{"formula": "AgBGeO₄", "sg": "No. 82", "xc": "PET-OMAD-S (machine-learned potential)", "bulk modulus B [GPa]": 103}
{"formula": "ordered SrSn₀.₂₅Si₀.₅Ge₀.₂₅O₃", "sg": "No. 1", "xc": "PBEsol", "bulk modulus B [GPa]": 64}
{"formula": "PbSn2ZnSe4", "sg": "Cm", "xc": "MACE-MPA-0 (machine-learned potential)", "bulk modulus B [GPa]": 22}
{"formula": "Ba₂AlO₃Br", "sg": "No. 129", "xc": "MACE-MPA-0+D3(BJ) (machine-learned potential)", "bulk modulus B [GPa]": 48}
{"formula": "Pd₃AlGa₂O₆", "sg": "No. 12", "xc": "MACE-MPA-0 (machine-learned potential)", "bulk modulus B [GPa]": 109}
{"formula": "Na₂YScS₄", "sg": "No. 164", "xc": "PBEsol", "bulk modulus B [GPa]": 52}
{"formula": "Sr6Pb2SO", "sg": "Fm-3m", "xc": "LDA", "bulk modulus B [GPa]": 45}
{"formula": "Na₂AuF", "sg": "No. 166", "xc": "PBEsol", "bulk modulus B [GPa]": 47}